Simulation summary

Zr2N2Te [#164], hafnium on the zirconium site, sublattice concentration 1/12
functional: HISS
average DOS within approximately ±0.4 eV of the Fermi level: 0.062 states/eV per atom

SnGa4In3Ba2 [#115], neutral indium-on-gallium antisite (site 3 of 3), simulation box of 30 atoms
functional: SG4
average DOS within approximately ±0.4 eV of the Fermi level: 0.348 states/eV per atom

La5PSe4 [#139], neutral vacancy on the lanthanum sublattice (next to 1 P and 5 Se), simulation box of 30 atoms
functional: PBEsol
average DOS within approximately ±0.4 eV of the Fermi level: 0.456 states/eV per atom

Al4Pt2Rh [#12]
functional: SG4
average DOS within approximately ±0.4 eV of the Fermi level: 0.178 states/eV per atom

AlBa2 [#189], tin on the aluminum site (3-fold site), 16.7% Sn-doped
functional: PBEsol
average DOS within approximately ±0.4 eV of the Fermi level: 1.110 states/eV per atom

Ga6Nd [#125]
functional: HSE06
average DOS within approximately ±0.4 eV of the Fermi level: 0.170 states/eV per atom
DOS spin polarization near EF: 2.46 %
highest spin magnetic moment among all atomic sites: 3.044 Bohr magnetons

AlV7 [#166], zinc on the aluminum site, sublattice concentration 1/4
functional: PBEsol
average DOS within approximately ±0.4 eV of the Fermi level: 1.284 states/eV per atom

ZrBe2 [#65]
functional: PBEsol
average DOS within approximately ±0.4 eV of the Fermi level: 0.723 states/eV per atom

Al3Cu2Ir2Ru3 [#2], neutral vacancy on the ruthenium sublattice (8-fold site), simulation box of 30 atoms
functional: HSE06
average DOS within approximately ±0.4 eV of the Fermi level: 0.591 states/eV per atom

Sc4SiTe3 [#13], neutral scandium-on-tellurium antisite (site 2 of 3), simulation box of 32 atoms
functional: HSEsol
average DOS within approximately ±0.4 eV of the Fermi level: 0.442 states/eV per atom

Al3Co2Nb [#123], cadmium on the aluminum site (8-fold site), sublattice concentration 1/12
functional: PBEsol
average DOS within approximately ±0.4 eV of the Fermi level: 0.527 states/eV per atom

LaAg2Al2 [Cmme]
functional: r²SCAN+SOC
average DOS within approximately ±0.4 eV of the Fermi level: 0.547 states/eV per atom

BiBa4Se2 [#141], lanthanum on the barium site, sublattice concentration 1/16
functional: HSE06
average DOS within approximately ±0.4 eV of the Fermi level: 0.575 states/eV per atom

TaVCo [Ima2]
functional: PBEsol
average DOS within approximately ±0.4 eV of the Fermi level: 1.097 states/eV per atom
highest Gamma-point phonon wavenumber of the calculated cell: 360.0 cm^-1
Ta2Co–V2Co mixing energy (I4/mcm endmembers as reference): 29.24 meV per atom

ZrTiCN [#160], neutral titanium-on-zirconium antisite, simulation box of 28 atoms
functional: SG4
average DOS within approximately ±0.4 eV of the Fermi level: 0.312 states/eV per atom

SnGa6AgCa2 [#21], strontium on the calcium site, sublattice concentration 1/6
functional: r2SCAN
average DOS within approximately ±0.4 eV of the Fermi level: 0.224 states/eV per atom